Calculated properties

NbSeS (P-3m1) by r²SCAN+rVV10 -> relative change in magnetic moment per unit volumetric strain, (dM/M)/(dV/V) 1.47, bulk modulus 34.7 GPa
Cu3SnF8 (C222) by DFT (r2SCAN) -> relative change in magnetic moment per unit volumetric strain, (dM/M)/(dV/V) -0.11, bulk modulus 37.7 GPa
In3 N2 Sr7 (Cmmm) by DFT (r2SCAN) -> relative change in magnetic moment per unit volumetric strain, (dM/M)/(dV/V) 0.08, bulk modulus 37.0 GPa
Mn1 Pt1 Zr2 (P4/mmm) by DFT (r2SCAN) -> relative change in magnetic moment per unit volumetric strain, (dM/M)/(dV/V) 1.08, bulk modulus 121 GPa
Ga1 Sc3 (P6$_3$/mmc) by DFT (r2SCAN) -> relative change in magnetic moment per unit volumetric strain, (dM/M)/(dV/V) 0.32, bulk modulus 70.3 GPa
Au1 Ga1 Ti1 (P6$_3$/mmc) by DFT (r2SCAN) -> relative change in magnetic moment per unit volumetric strain, (dM/M)/(dV/V) 2.77, bulk modulus 128 GPa
BaNiCo3O8 (R-3m) by r²SCAN+U -> relative change in magnetic moment per unit volumetric strain, (dM/M)/(dV/V) 2.48, bulk modulus 73.6 GPa
Pt4 Rh1 Ru1 (P4/mmm) by DFT (r2SCAN) -> relative change in magnetic moment per unit volumetric strain, (dM/M)/(dV/V) 2.74, bulk modulus 271 GPa
Ca8 Ga1 Ge2 (C2/m) by DFT (r2SCAN) -> relative change in magnetic moment per unit volumetric strain, (dM/M)/(dV/V) 0.91, bulk modulus 27.2 GPa
Al4 Cr1 Pt2 (R$\bar{3}$m) by DFT (r2SCAN) -> relative change in magnetic moment per unit volumetric strain, (dM/M)/(dV/V) 0.82, bulk modulus 157 GPa
V3SnC2 (P63/mmc) by DFT (r2SCAN) -> relative change in magnetic moment per unit volumetric strain, (dM/M)/(dV/V) 3.16, bulk modulus 189 GPa
In3 Sc4 Ti1 (I4/mmm) by DFT (r2SCAN) -> relative change in magnetic moment per unit volumetric strain, (dM/M)/(dV/V) 0.40, bulk modulus 74.8 GPa
Al3 Fe1 Si2 Y3 (P$\bar{6}$2m) by DFT (r2SCAN) -> relative change in magnetic moment per unit volumetric strain, (dM/M)/(dV/V) 1.27, bulk modulus 92.9 GPa
Ca8 Ga1 Zn2 (C2/m) by DFT (r2SCAN) -> relative change in magnetic moment per unit volumetric strain, (dM/M)/(dV/V) 1.39, bulk modulus 24.5 GPa
Ba2FeNbO6 (Fm-3m) by r²SCAN+U -> relative change in magnetic moment per unit volumetric strain, (dM/M)/(dV/V) 0.04, bulk modulus 165 GPa
Co1 Pt9 Zn2 (P4/mmm) by DFT (r2SCAN) -> relative change in magnetic moment per unit volumetric strain, (dM/M)/(dV/V) 0.33, bulk modulus 240 GPa
Cr1 Ta4 W1 (P4/mmm) by DFT (r2SCAN) -> relative change in magnetic moment per unit volumetric strain, (dM/M)/(dV/V) 6.14, bulk modulus 218 GPa
Ga1 Ir5 Ti6 (C2/m) by DFT (r2SCAN) -> relative change in magnetic moment per unit volumetric strain, (dM/M)/(dV/V) 1.05, bulk modulus 215 GPa
Ni1 Sc2 Si2 (C2/m) by DFT (r2SCAN) -> relative change in magnetic moment per unit volumetric strain, (dM/M)/(dV/V) 0.25, bulk modulus 124 GPa
Al3 Ti2 Zr1 (Cmmm) by DFT (r2SCAN) -> relative change in magnetic moment per unit volumetric strain, (dM/M)/(dV/V) 2.29, bulk modulus 112 GPa
Co6 Ga1 Y12 (Im$\bar{3}$) by DFT (r2SCAN) -> relative change in magnetic moment per unit volumetric strain, (dM/M)/(dV/V) 2.95, bulk modulus 52.0 GPa
Ir1 Ta1 Ti1 V1 (F$\bar{4}$3m) by DFT (r2SCAN) -> relative change in magnetic moment per unit volumetric strain, (dM/M)/(dV/V) 3.01, bulk modulus 213 GPa
As1 Cr1 O6 Rh1 (P$\bar{3}$1c) by r²SCAN+U -> relative change in magnetic moment per unit volumetric strain, (dM/M)/(dV/V) 0.52, bulk modulus 229 GPa
Ni4 Pt1 V3 (I4/mmm) by DFT (r2SCAN) -> relative change in magnetic moment per unit volumetric strain, (dM/M)/(dV/V) 5.67, bulk modulus 227 GPa